Calculated properties

Crystal  Symmetry  Functional  Result
TiFeBa₂O₆  Fm-3m, no. 225  r2SCAN+U shifted to the HSE06 gap  refractive index in the long-wavelength limit 2.74; optical dielectric constant 7.51; refractive index at 589 nm 3.85; E_onset (direct absorption, α = 1/μm) 1.89 eV; calculated onset–gap separation (E_onset − E_gap) 0.28 eV; E_onset (direct absorption, α = 10/μm) 1.94 eV
AgLuS₂  I4₁/amd, no. 141  DFT (r2SCAN)  hydrostatic bulk modulus 56.8 GPa
Ce₂TlSe₆  Immm, no. 71  r2SCAN+rVV10  shortest Se–Se distance 2.36 angstrom; distance between the nearest cerium and selenium atoms 2.93 angstrom; distance between the nearest thallium and selenium atoms 3.40 angstrom
V₃BiAg₂S₆  P-62m, no. 189  DFT (r2SCAN)  atomic volume 18.2 A^3/atom